DFT results

compound  space group  case  method  result
VNbC<sub>2</sub>  #187  (11-20)-oriented surface, 5.9 Å film  PBEsol  average distance from each atom to its closest neighbor 1.990 Å; film thickness t from the outermost nuclear positions 4.396 Å; minimum interatomic distance 1.897 Å
MgTiSnO<sub>5</sub>  #36  -  SevenNet-l3i5 (machine-learned potential)  G<sub>H</sub> 59.62 GPa; VRH-averaged elastic modulus E 156.9 GPa; largest normal-mode wavenumber at the simulation cell's Brillouin-zone center 719.6 cm^-1; mixing energy relative to MgTi<sub>2</sub>O<sub>5</sub> and MgSn<sub>2</sub>O<sub>5</sub> in the Cmcm structure 30.32 meV atom⁻¹; isotropic Poisson ratio (VRH) 0.316; longitudinal sound velocity v<sub>l</sub> (polycrystalline) 7.047 km s⁻¹